DFT results

compound  system  theory  remark  E_seg vs. substitutional solute in bulk Al (E_seg < 0: segregation favored) [eV]
copper at the Σ5 (001) twist grain boundary in face-centered cubic aluminum  replacing the least crowded aluminum atom, one solute atom for every 0.80 nm²  r²SCAN  this method missed its lab check  0.36